[PET-OMat-S (machine-learned potential)] VBC (P-6m2), (11-20) surface, 4.1 Å film: surface energy σ = 2.05 J/m²
[DFT-PBE] trigonal Hg2MgS2Se(11-20) (P3m1), slab thickness = 8.5 Å: surface energy σ = 0.24 J/m²
[WC] trigonal NbTaN2(10-10) (P-3m1), slab thickness = 10.0 Å (remark: doubtful: it includes the strain energy of another functional's geometry): surface energy σ = 2.45 J/m²
[PET-MAD-S 1.6 (machine-learned potential)] rhombohedral Al2PSb(11-20) (R3m), slab thickness = 6.2 Å: surface energy σ = 0.70 J/m²
[MACE-MPA-0 (machine-learned potential)] Sr2AuC (Cmcm), (001) surface, 12.5 Å film: surface energy σ = 0.43 J/m²
[MEAM (force field)] Mo (molybdenum), (111) surface plane, slab thickness = 7.2 Å: surface energy σ = 3.00 J/m²; vs experimental value: Mo (bcc, Im-3m): mean surface energy 2.2 J/m²
[SevenNet-0 (machine-learned potential)] hexagonal AuPtBa2As2(11-20) (P-6m2), slab thickness = 4.5 Å: surface energy σ = 0.50 J/m²
[DFT-PBE] Ir2SbAsS2 (P21), (001) surface, 11.8 Å film (remark: doubtful: it includes the strain energy of another functional's geometry): surface energy σ = 1.14 J/m²
[DFT-PBEsol] alpha-cristobalite silica(001) (P43212), slab thickness = 5.3 Å: surface energy σ = 2.09 J/m²; vs experimental value: SiO2 (phase not stated): mean surface energy 0.287 J/m²
[DFT-PBEsol] orthorhombic NbTiSi4(010) (Amm2), slab thickness = 5.3 Å: surface energy σ = 2.20 J/m²
[EAM (force field)] hexagonal Ti3Pb(0001) (P63/mmc), slab thickness = 7.0 Å: surface energy σ = 0.84 J/m²
[DFT-r2SCAN] rhombohedral ZnCuSe2(11-20) (R3m), slab thickness = 7.8 Å (remark: doubtful: it includes the strain energy of another functional's geometry): surface energy σ = 0.47 J/m²
[EAM (force field)] monoclinic TiNi(010) (P21/m), slab thickness = 7.9 Å: surface energy σ = 1.63 J/m²
[MACE-MPA-0 (machine-learned potential)] rhombohedral Cu4Au(10-11) (R-3m), slab thickness = 9.2 Å: surface energy σ = 1.01 J/m²; vs experimental value: Cu0.8Au0.2 (alloy): mean surface energy 1.16 J/m² (1123 K)
[SevenNet-0 (machine-learned potential)] orthorhombic Co2MoB4(100) (Immm), slab thickness = 7.6 Å: surface energy σ = 2.54 J/m²
[DFT-PBE] PbSO3 (P21/m), (010) surface, 8.1 Å film: surface energy σ = 0.34 J/m²
[DFT-PBEsol] tetragonal VTiC2(110) (P4/mmm), slab thickness = 6.3 Å: surface energy σ = 1.56 J/m²
[DFT-PBE] rhombohedral ZnHg4S5(11-20) (R3m), slab thickness = 6.2 Å: surface energy σ = 0.21 J/m²
[PET-OMAD-S (machine-learned potential)] monoclinic ZnHgBeTe3(010) (Cm), slab thickness = 4.3 Å: surface energy σ = 0.25 J/m²
[DFT-PBEsol] HfTiO4 (Pmn21), (100) surface, 5.8 Å film: surface energy σ = 0.42 J/m²
[DFT-PBEsol] hexagonal CuNb(11-20) (P63/mmc), slab thickness = 6.0 Å: surface energy σ = 2.18 J/m²
[DFT-PBEsol] CaAl2Si2-type Cd2BaAs2(10-11), slab thickness = 6.9 Å: surface energy σ = 0.71 J/m²
[PET-OMAD-S (machine-learned potential)] cubic PtZrSi(110) (F-43m), slab thickness = 8.7 Å: surface energy σ = 2.08 J/m²
[DFT-PBE] monoclinic AlGaAsSb(010) (Cm), slab thickness = 4.2 Å: surface energy σ = 0.41 J/m²